Compound	Symmetry	System	Functional	Remark	Result	experimental value
AgAlSe2	Amm2	-	mBEEF	doubtful: it includes the strain energy of another functional's geometry	formation energy -0.56 eV/atom	-
intermetallic PtNi15	No. 187	-	PBEsol	-	lowest optical phonon at the zone centre (negative if imaginary) 85.99 cm⁻¹	-
cadmium silicon arsenide	No. 38	-	sX-LDA	-	calculated band gap 0.00 eV	CdSiAs2 (chalcopyrite, I-42d): band gap 1.55 eV (298 K, direct)
ZrPdAl	Imma	-	PET-MAD-S 1.6 (machine-learned potential)	-	formation energy -0.78 eV/atom	-
SnPbCdZnRb4	No. 8	-	HSE06	-	calculated band gap 0.56 eV	-
intermetallic Mo4Ag3	No. 69	-	r2SCAN	-	volume 16.2 Å³/atom	-
NbF5	P4/n	at 4.5 GPa	HSE06+D3	doubtful	hole mass (harmonic mean over directions) 5.796 m_e	-
corundum-type Mg4Ta2O9	P-3c1	at 12 GPa	PBEsol	-	electron effective mass 1.08 m_e	-
Ga6BAs7	No. 160	-	PBEsol	-	volume 21.4 Å³/atom	-
tin telluride Sn3Te4	No. 166	-	LDA	-	volume 30.9 Å³/atom	-
Cu2MgSiTe4	No. 121	-	LDA	doubtful: it includes the strain energy of another functional's geometry	formation energy -0.22 eV/atom	-
titanium dioxide	No. 194	under an applied pressure of 6 GPa	r2SCANh	-	calculated band gap 4.93 eV	TiO2 (phase not stated) at ambient pressure: band gap 3.2 eV (pure)